{"compound": "added Rh atom in a-Na2Si2O5", "system": "averaged over the lowest-energy site in each cell", "method": "PBEsol on r2SCAN geometries", "remark": "not checked against measurements; a learned potential made the glass", "(+1/−1) defect level above the top of the valence band [eV]": 2.51}